At the Ziman's formula (on r2SCAN's electron-phonon coupling, with PBEsol's spin-orbit correction) level, Sr2PtIn3 (space group Cm) (spin-orbit: if heavy) shows a rise of the phonon-limited resistivity with temperature at 300 K in r2SCAN, with any correction for spin-orbit coupling of 0.342 % per K.
According to Ziman's formula (on r2SCAN's electron-phonon coupling, with PBEsol's spin-orbit correction), PtPb2 (space group I4/mcm) has a rise of the phonon-limited resistivity with temperature at 300 K in r2SCAN, with any correction for spin-orbit coupling of 0.336 % per K.
At the Ziman's formula (on r2SCAN's electron-phonon coupling, with PBEsol's spin-orbit correction) level, LiMgPtSn (space group F-43m) shows a rise of the phonon-limited resistivity with temperature at 300 K in r2SCAN, with any correction for spin-orbit coupling of 0.359 % per K.
According to Ziman's formula (on r2SCAN's electron-phonon coupling, with PBEsol's spin-orbit correction), half-Heusler MgAuSn has a rise of the phonon-limited resistivity with temperature at 300 K in r2SCAN, with any correction for spin-orbit coupling of 0.355 % per K.
At the Ziman's formula (on r2SCAN's electron-phonon coupling, with PBEsol's spin-orbit correction) level, HfSb (space group P213) shows a rise of the phonon-limited resistivity with temperature at 300 K in r2SCAN, with any correction for spin-orbit coupling of 0.352 % per K.
At the Ziman's formula (on r2SCAN's electron-phonon coupling, with PBEsol's spin-orbit correction) level, Ca2SnGe2 (space group P4/mbm) shows a rise of the phonon-limited resistivity with temperature at 300 K in r2SCAN, with any correction for spin-orbit coupling of 0.349 % per K.
At the Ziman's formula (on r2SCAN's electron-phonon coupling, with PBEsol's spin-orbit correction) level, Ba3Cu4Sb4 (space group C2/m) shows a rise of the phonon-limited resistivity with temperature at 300 K in r2SCAN, with any correction for spin-orbit coupling of 0.340 % per K.
At the Ziman's formula (on r2SCAN's electron-phonon coupling, with PBEsol's spin-orbit correction) level, TiTaC2 (space group P4/mmm) shows a rise of the phonon-limited resistivity with temperature at 300 K in r2SCAN, with any correction for spin-orbit coupling of 0.455 % per K.
According to Ziman's formula (on r2SCAN's electron-phonon coupling, with PBEsol's spin-orbit correction), Zr5GaSb3 (space group P63/mcm) has a rise of the phonon-limited resistivity with temperature at 300 K in r2SCAN, with any correction for spin-orbit coupling of 0.362 % per K.
According to Ziman's formula (on r2SCAN's electron-phonon coupling, with PBEsol's spin-orbit correction), silicon telluride (Si2Te3) (space group P-31m) has a rise of the phonon-limited resistivity with temperature at 300 K in r2SCAN, with any correction for spin-orbit coupling of 0.350 % per K.
At the Ziman's formula (on r2SCAN's electron-phonon coupling, with PBEsol's spin-orbit correction) level, ThTl3 (space group Pm-3m) shows a rise of the phonon-limited resistivity with temperature at 300 K in r2SCAN, with any correction for spin-orbit coupling of 0.339 % per K.
At the Ziman's formula (on r2SCAN's electron-phonon coupling, with PBEsol's spin-orbit correction) level, CaTa2Ru3 (space group P4/mmm) shows a rise of the phonon-limited resistivity with temperature at 300 K in r2SCAN, with any correction for spin-orbit coupling of 0.368 % per K.
According to Ziman's formula (on r2SCAN's electron-phonon coupling, with PBEsol's spin-orbit correction), hafnium tritelluride (HfTe3) (space group P21/m) has a rise of the phonon-limited resistivity with temperature at 300 K in r2SCAN, with any correction for spin-orbit coupling of 0.346 % per K.
According to Ziman's formula (on r2SCAN's electron-phonon coupling, with PBEsol's spin-orbit correction), TaGe (space group P213) has a rise of the phonon-limited resistivity with temperature at 300 K in r2SCAN, with any correction for spin-orbit coupling of 0.359 % per K.
At the Ziman's formula (on r2SCAN's electron-phonon coupling, with PBEsol's spin-orbit correction) level, hexagonal tantalum disilicide shows a rise of the phonon-limited resistivity with temperature at 300 K in r2SCAN, with any correction for spin-orbit coupling of 0.397 % per K.
At the Ziman's formula (on r2SCAN's electron-phonon coupling, with PBEsol's spin-orbit correction) level, Ti2WGe2 (space group P4/mbm) (spin-orbit: if heavy) shows a rise of the phonon-limited resistivity with temperature at 300 K in r2SCAN, with any correction for spin-orbit coupling of 0.373 % per K.
At the Ziman's formula (on r2SCAN's electron-phonon coupling, with PBEsol's spin-orbit correction) level, BiIn4Te3 (space group I4/mmm) shows a rise of the phonon-limited resistivity with temperature at 300 K in r2SCAN, with any correction for spin-orbit coupling of 0.341 % per K.
At the Ziman's formula (on r2SCAN's electron-phonon coupling, with PBEsol's spin-orbit correction) level, Nb3W (space group Fm-3m) shows a rise of the phonon-limited resistivity with temperature at 300 K in r2SCAN, with any correction for spin-orbit coupling of 0.364 % per K.
At the Ziman's formula (on r2SCAN's electron-phonon coupling, with PBEsol's spin-orbit correction) level, Ag4Au3 (space group Immm) shows a rise of the phonon-limited resistivity with temperature at 300 K in r2SCAN, with any correction for spin-orbit coupling of 0.344 % per K.
According to Ziman's formula (on r2SCAN's electron-phonon coupling, with PBEsol's spin-orbit correction), PtAu3Ga2 (space group Cmc21) has a rise of the phonon-limited resistivity with temperature at 300 K in r2SCAN, with any correction for spin-orbit coupling of 0.340 % per K.
At the Ziman's formula (on r2SCAN's electron-phonon coupling, with PBEsol's spin-orbit correction) level, TaAlGe (space group Fdd2) shows a rise of the phonon-limited resistivity with temperature at 300 K in r2SCAN, with any correction for spin-orbit coupling of 0.366 % per K.
At the Ziman's formula (on r2SCAN's electron-phonon coupling, with PBEsol's spin-orbit correction) level, HfNbCu (space group P4/nmm) shows a rise of the phonon-limited resistivity with temperature at 300 K in r2SCAN, with any correction for spin-orbit coupling of 0.357 % per K.
At the Ziman's formula (on r2SCAN's electron-phonon coupling, with PBEsol's spin-orbit correction) level, Ba2Au3Si (space group Fmmm) shows a rise of the phonon-limited resistivity with temperature at 300 K in r2SCAN, with any correction for spin-orbit coupling of 0.350 % per K.
At the Ziman's formula (on r2SCAN's electron-phonon coupling, with PBEsol's spin-orbit correction) level, Pt3Cu4Zn (space group Pmmm) (spin-orbit: if heavy) shows a rise of the phonon-limited resistivity with temperature at 300 K in r2SCAN, with any correction for spin-orbit coupling of 0.351 % per K.
According to Ziman's formula (on r2SCAN's electron-phonon coupling, with PBEsol's spin-orbit correction), TiTa4W3 (space group P4/mmm) (spin-orbit: if heavy) has a rise of the phonon-limited resistivity with temperature at 300 K in r2SCAN, with any correction for spin-orbit coupling of 0.358 % per K.
According to Ziman's formula (on r2SCAN's electron-phonon coupling, with PBEsol's spin-orbit correction), Pt3S4 (space group R-3m) has a rise of the phonon-limited resistivity with temperature at 300 K in r2SCAN, with any correction for spin-orbit coupling of 0.371 % per K.
At the Ziman's formula (on r2SCAN's electron-phonon coupling, with PBEsol's spin-orbit correction) level, TaNi5Zn2 (space group I4/mmm) shows a rise of the phonon-limited resistivity with temperature at 300 K in r2SCAN, with any correction for spin-orbit coupling of 0.366 % per K.
According to Ziman's formula (on r2SCAN's electron-phonon coupling, with PBEsol's spin-orbit correction), Y4SbSe3 (space group R-3m) (spin-orbit: if heavy) has a rise of the phonon-limited resistivity with temperature at 300 K in r2SCAN, with any correction for spin-orbit coupling of 0.346 % per K.
At the Ziman's formula (on r2SCAN's electron-phonon coupling, with PBEsol's spin-orbit correction) level, Pd3Bi2S2 (space group I213) shows a rise of the phonon-limited resistivity with temperature at 300 K in r2SCAN, with any correction for spin-orbit coupling of 0.345 % per K.
According to Ziman's formula (on r2SCAN's electron-phonon coupling, with PBEsol's spin-orbit correction), BaAuSn (space group Imm2) has a rise of the phonon-limited resistivity with temperature at 300 K in r2SCAN, with any correction for spin-orbit coupling of 0.343 % per K.
According to Ziman's formula (on r2SCAN's electron-phonon coupling, with PBEsol's spin-orbit correction), Zr5CdPb3 (space group P63/mcm) has a rise of the phonon-limited resistivity with temperature at 300 K in r2SCAN, with any correction for spin-orbit coupling of 0.348 % per K.
At the Ziman's formula (on r2SCAN's electron-phonon coupling, with PBEsol's spin-orbit correction) level, TaV2C2 (space group R-3m) shows a rise of the phonon-limited resistivity with temperature at 300 K in r2SCAN, with any correction for spin-orbit coupling of 0.457 % per K.